First-principles data

At the r²SCAN level, a free-standing (100) nanofilm (thickness 1.06 nm) of cubic TiN (titanium mononitride) in Fm-3m, #225 (slab of 5 atomic layers, ordered F adlayer (5.6 atoms/nm²) on the top surface) shows a z(F) − z(highest film atom) of 1.79 Å and a shortest F–Ti adsorbate–substrate distance of 1.79 Å.